Task: estimate the r²SCAN result for KCuPO4 (space group P21).
Answer: electron DOS mass mde 16 m₀, NC (300 K) 1.6e+21 cm^-3, ΔE to next CB (same spin) 0.00 eV, hole density-of-states effective mass 18 m₀, valence-band effective DOS at 300 K 1.9e+21 cm^-3 and VB1–VB2 splitting in the spin channel of the VBM 0.00 eV

Task: estimate the r2SCAN+U result for PdCrTaO6 (space group P42nm).
Answer: electron DOS mass mde 1.2 m₀, NC (300 K) 3.1e+19 cm^-3, ΔE to next CB (same spin) 0.12 eV, hole effective mass mh* 8.7 m₀, hole density-of-states effective mass 9.8 m₀ and valence-band effective DOS at 300 K 7.6e+20 cm^-3

Task: estimate the r²SCAN result for Zn2GaAsO6 (space group C2/c).
Answer: electron DOS mass mde 0.27 m₀, NC (300 K) 3.5e+18 cm^-3, energy separation between the two lowest conduction bands 2.61 eV, hole effective mass mh* 3.6 m₀, hole density-of-states effective mass 13 m₀ and valence-band effective DOS at 300 K 1.2e+21 cm^-3

Task: estimate the r2SCAN+U result for MgNiPuO6 (space group C2/c).
Answer: electron DOS mass mde 3.0 m₀, NC (300 K) 1.3e+20 cm^-3, ΔE to next CB (same spin) 0.00 eV, spin splitting between the conduction band edges 0.60 eV, hole effective mass mh* 2.9 m₀ and hole density-of-states effective mass 4.0 m₀